DFT results

| formula | symmetry | system | theory | calculated VBM–CBM gap [eV] | experimental value |
|---|---|---|---|---|---|
| tetragonal bismuth oxybromide | P4/nmm, tetragonal | uniaxial ε_[100] = +1.5%, ε⊥ = 0 | HSE03 | 2.77 | unstrained BiOBr (matlockite (PbFCl type), P4/nmm): band gap 2.8 eV (approximate) |
| PdAu | R-3m, rhombohedral | -0.5% (10-10) biaxial strain | DFT-PBE | 0.00 | - |